compound & space group & system & measured & method & remark & E$_{vac}$ − E$_{VBM}$ [eV] \\
\hline
zinc-blende AlAs & F-43m & (110) surface, 4.1 Å film & AlAs (F-43m): ionisation energy = 6 eV & LAK & - & 5.94 \\
Ga$_{2}$SbBi & R3m & (11$\bar{2}$0) face, 4.5 Å film & - & PBE & - & 4.59 \\
WMoS2Te2 & Cm & sheet, 1 layer & - & rev-vdW-DF2 & - & 5.27 \\
Si$_{2}$GeSn & P3m1 & (11$\bar{2}$0) face, 6.2 Å film, hydrogen-capped & - & HSE06 & - & 5.50 \\
rock-salt ScN & Fm-3m & (001) surface, 6.7 Å film & - & PBE & - & 3.47 \\
Sn$_{2}$Ge$_{2}$S$_{3}$Te & Pm & two-dimensional crystal, 2 layers & - & LDA & doubtful & 4.90 \\
LuGaO$_{3}$ & C2/m & (001) face, 17.9 Å film & - & PBEsol & - & 6.42 \\
CdSn$_{5}$O$_{6}$ & Pmm2 & two-dimensional crystal, 1 layer & - & PBE+D3(BJ) & doubtful & 4.77 \\
TaVO$_{5}$ & P2$_{1}$/m & (010) face, 3.7 Å film & - & PBE & - & 6.95 \\
SnSi$_{3}$ & R3m & (11$\bar{2}$0) face, 4.0 Å film, hydrogen-capped & - & PBEsol & - & 5.03 \\
layered hexagonal AlN & - & (10$\bar{1}$0) face, 5.7 Å film & AlN (P63mc): ionisation energy = 9.5 eV (air-exposed epitaxial film, unchanged after sputter and anneal, synchrotron ARUPS) & HSE06@PBE & - & 5.81 \\
tetragonal YOF & P4/nmm & (100) face, 3.8 Å film & - & HSE06@PBE & - & 6.90 \\
Mg2AsI & R3m & (11-20) surface, 8.8 Å film & - & LDA & - & 5.28 \\
tetragonal TlSe & - & (101) face, 10.8 Å film & - & PBE & - & 4.87 \\
Li2TaNbO6 & Amm2 & (010) surface, 9.8 Å film & - & PBEsol & - & 7.60 \\
2H-SiC & P6$_{3}$mc & (10$\bar{1}$0) face, 13.4 Å film, hydrogen-capped & - & PBEsol & - & 4.90 \\
Sn2KAsBr2 & P-6m2, no. 187 & (11-20) face, 4.2 Å film & - & PBEsol & - & 4.50 \\
HfSSe & P6$_{3}$mc & two-dimensional crystal, 1 layer & - & vdW-DF-cx & doubtful & 6.57 \\
Bi$_{2}$Te$_{2}$Se & R3m & two-dimensional crystal, 2 layers & - & PBE+D3 & doubtful & 5.61 \\
BN & Fmm2 & two-dimensional crystal, 3 layers & - & HSE06@PBE & - & 6.51 \\
wurtzite InSb & - & (10$\bar{1}$0) face, 8.0 Å film & InSb (F-43m): ionisation energy = 4.8 eV (photoemission threshold) & PBE & - & 4.44 \\
TiMoN$_{2}$O$_{2}$ & C2/m & (001) face, 18.9 Å film & - & optB88-vdW & - & 6.49 \\
GeSiO$_{4}$ & P2$_{1}$ & (001) face, 14.1 Å film & - & PBEsol & - & 8.06 \\
Zr$_{2}$Sn$_{2}$S$_{5}$Se$_{3}$ & - & two-dimensional crystal & - & HSE06 & doubtful & 6.48 \\
InS & - & sheet & - & HSE06@PBE & - & 6.93 \\
WMoS$_{4}$ & - & neutral Mo on the W site ($\mathrm{Mo_{W}}$) in a sheet, 36-atom cell & - & r2SCAN & - & 6.03 \\
Zn5S4Se & Cm & (010) surface, 7.7 Å film & - & PBE & - & 6.00 \\
In$_{2}$TeSe & - & substitutional P on the Te site ($\mathrm{P_{Te}}$) in a sheet, 25% P & - & HSEsol & doubtful & 5.91 \\
MgZn$_{2}$Se$_{3}$ & Imm2 & (010) face, 6.1 Å film & - & HSE06@PBE & - & 6.78 \\
BiSb$_{3}$Se$_{6}$ & - & substitutional Ti on the Sb site ($\mathrm{Ti_{Sb}}$) (site 1 of 3) in a sheet, 1 in 6 & - & r2SCAN & doubtful & 5.06 \\
Ga$_{2}$In$_{3}$As$_{5}$ & R3m & (11$\bar{2}$0) face, 6.3 Å film & - & PBEsol & - & 4.97 \\
ZrSSe & P6$_{3}$mc & two-dimensional crystal, 1 layer & - & RPBE & - & 6.50 \\